Computed values

ScZr2Te4 in C2/m
functional: DFT-PBEsol
ρ_ph(300 K) along the most conductive axis: 92.86 μΩ cm
resistivity anisotropy ρ_max/ρ_min: 2.77
Ziman resistivity ρ_e-ph at T = 77 K: 26.51 μΩ cm
relative temperature coefficient of the electron-phonon resistivity, d(ln ρ)/dT, at room temperature: 0.345 % per K
Drude relaxation time at room temperature: 6.6 fs
DFT-PBEsol intraband plasma frequency: 2.44 eV

BaNb2O6 in Pbam
functional: DFT (r2SCAN)
magnetic moment: 0.0 μB/atom

In2Ti2O7 in C2/m
functional: DFT (r2SCAN)
ρ: 4.82 g cm⁻³
energy relative to competing phases: 33 meV/atom
cohesion energy: 5.72 eV/atom

Ba4Zn3Ga in Pmm2
functional: r²SCAN+rVV10
Drude plasma frequency for E ∥ a: 3.46 eV
ω_p,b: 2.09 eV
plasma frequency along the c axis: 1.23 eV
highest Drude plasma frequency along any direction: 3.46 eV

ZrS in P4/nmm
functional: G₀W₀@r²SCAN
inelastic lifetime τ of 2 eV electrons in the G0W0 approximation: 4.4 fs
electron IMFP at 2 eV (G0W0): 2.1 nm
electron IMFP at 5 eV (G0W0): 0.7 nm
hot-hole lifetime at 2 eV (G0W0): 3.0 fs
inelastic scattering length of holes at 2 eV in the G0W0 approximation: 1.4 nm

Cu4TiSe4 in I-42m
functional: r²SCAN+rVV10
bulk elastic modulus: 74 GPa

HoCo2Ge2 in I4/mmm
functional: DFT-PBEsol
ρ: 9.42 g cm⁻³
DOS at the Fermi level: 0.58 per eV per atom

K2TiO3 in Cmcm
functional: DFT (r2SCAN)
calculated band gap: 4.0 eV